Simulation summary

Calculations on rhombohedral InGaO3 [#161] (+1.6% (11-20) biaxial strain) with GGA-PBEsol yield a strain energy of 4.357 meV per atom and a direction-averaged in-plane stress σip (positive for tension) of 4.125 GPa.
Calculations on Hf3ZrTi2N6 [Pm] (+1.5% biaxial strain in the (001) plane, other dimensions held) with PET-OMAD-S (machine-learned potential) yield a strain energy of 7.942 meV per atom and a direction-averaged in-plane stress σip (positive for tension) of 7.636 GPa.
With PET-OMat-S (machine-learned potential), we obtain for CoRh2O4 [Fd-3m] (-2.25% biaxial strain in the (001) plane, other dimensions held) a strain energy of 14.16 meV per atom and a direction-averaged in-plane stress σip (positive for tension) of -9.274 GPa.
Calculations on monoclinic Hf4AgCu [#12] (-3% [001] uniaxial strain, lateral dimensions fixed) with MACE-MPA-0 (machine-learned potential) yield a strain energy of 11.99 meV per atom and an axial stress under uniaxial loading (tensile positive) of -6.598 GPa.
With r²SCAN, we obtain for monoclinic ordered Ga0.5Al0.5Sb [#12] ((001)-plane biaxial strain: +2%, cell clamped out of plane) (remark: doubtful) a strain energy of 8.248 meV per atom.
With PET-OMAD-S (machine-learned potential), we obtain for Ti3V2N5 [R-3m] (+2% uniaxial strain along [0001]) a strain energy of 3.170 meV per atom and an axial stress under uniaxial loading (tensile positive) of 5.731 GPa.
With MACE-MPA-0 (machine-learned potential), we obtain for Si4GeC3 [P-43m] (+1% uniaxial strain along [111]) a strain energy of 1.009 meV per atom and an axial stress under uniaxial loading (tensile positive) of 2.543 GPa.
Calculations on MgZnSe2 [P3m1] (-1.6% biaxial strain in the (0001) plane) with vdW-DF-cx yield a strain energy of 3.782 meV per atom and a direction-averaged in-plane stress σip (positive for tension) of -1.551 GPa.
With GGA-PBE, we obtain for tetragonal GaAl2As3 [#119] (-2% (001) biaxial strain) a strain energy of 6.698 meV per atom and a direction-averaged in-plane stress σip (positive for tension) of -2.289 GPa.
Calculations on B1 lead monotelluride (+2% [001] uniaxial strain, lateral dimensions fixed) with PET-OMAD-S (machine-learned potential) yield a strain energy of 4.209 meV per atom and an axial stress under uniaxial loading (tensile positive) of 1.925 GPa.
Calculations on rock salt potassium fluoride (+2% [001] uniaxial strain, lateral dimensions fixed) with r2SCAN+D3(BJ)-ATM yield a strain energy of 1.742 meV per atom and an axial stress under uniaxial loading (tensile positive) of 1.437 GPa.
With MACE-MPA-0 (machine-learned potential), we obtain for cubic nonacobalt octasulfide [#225] (+0.75% (110) biaxial strain) a strain energy of 1.086 meV per atom and a direction-averaged in-plane stress σip (positive for tension) of 1.673 GPa.
Calculations on TaSi2C3 [P3m1] (-1% biaxial strain in the (0001) plane) with PET-OMat-S (machine-learned potential) yield a strain energy of 3.287 meV per atom and a direction-averaged in-plane stress σip (positive for tension) of -4.636 GPa.
With SevenNet-0 (machine-learned potential), we obtain for tetragonal ordered Hf0.5Zr0.5O2 [#115] (+3% strain applied along the [110] axis) a strain energy of 12.33 meV per atom and an axial stress under uniaxial loading (tensile positive) of 11.60 GPa.
With PET-OMat-S (machine-learned potential), we obtain for tetragonal Ti2Ru3Al3 [#115] (-0.8% (100) biaxial strain) a strain energy of 0.594 meV per atom and a direction-averaged in-plane stress σip (positive for tension) of -0.901 GPa.
With rigid-ion Morse (force field), we obtain for cubic BaSrZrSnO6 [#216] (-0.8% (001) biaxial strain) a strain energy of 2.093 meV per atom and a direction-averaged in-plane stress σip (positive for tension) of -3.007 GPa.